First-principles data

Calculations on an O atom (bonded to 2 In and 1 Zn; 2.87 Å from the defect) at interstitial H (charge -1; as H on metal; nearest metals In at 1.8 Å, In at 2.1 Å, Zn at 2.9 Å, In at 3.4 Å and In at 3.5 Å) in amorphous InGaZnO4 of low density (5.53 g/cm³) with r2SCAN meta-GGA (remark: such values missed their lab check; a learned potential made the glass; usually not the lowest form at this charge) yield a ¹⁷O quadrupolar coupling constant C_Q of 5.39 MHz and an asymmetry parameter η of the electric field gradient tensor of 0.08.